We ran LAK with a full core hole on r2SCAN geometries on an O atom (neighbours In at 2.11 Å (which has 6 O), In at 2.11 Å (5 O), In at 2.20 Å (6 O)) in amorphous indium-zinc oxide (2:1 In:Zn) (defect-free, melt-quenched sample 4, broadened by 1 eV, energy scale aligned to the experimental peak of ZnO) (remark: such values missed their lab check; a learned potential made the glass) and found that its onset of the O K-edge absorption (where the cross-section reaches 0.25 Mb) is 531.56 eV, its centroid of the O K-edge absorption (over 528 to 548 eV) is 538.08 eV, its peak energy of the O K-edge absorption (1st of 2 peaks) is 533.4 eV and its peak energy of the O K-edge absorption (2nd of 2 peaks) is 537.1 eV.
When an O atom (of a hydroxyl; neighbours Ga at 2.05 Å (which has 5 O), Zn at 2.15 Å (4 O), In at 2.33 Å (5 O); H at 0.972 Å; 0.97 Å from the defect) at interstitial H (charge +1; as a hydroxyl; nearest metals Ga at 2.4 Å, Zn at 2.6 Å, In at 2.7 Å, Ga at 3.2 Å and Zn at 3.3 Å) in low-density amorphous structure of InGaZnO4 at 4.75 grams per cubic centimetre (1 eV broadening applied, energy calibrant: measured ZnO peak) is calculated with LAK with a full core hole on r2SCAN geometries (remark: such values missed their lab check; a learned potential made the glass; includes a lasting rearrangement of the glass), the onset of the O K-edge absorption (where the cross-section reaches 0.25 Mb) is 533.47 eV, the centroid of the O K-edge absorption (over 528 to 548 eV) is 539.02 eV, the peak energy of the O K-edge absorption (1st of 2 peaks) is 536.2 eV and the peak energy of the O K-edge absorption (2nd of 2 peaks) is 539.2 eV.